Simulation summary

At the GGA-PBEsol level, LaPt2Al2B (P4/mmm) shows a lowest zone-centre optic mode frequency (negative when imaginary) of -105.1 cm⁻¹.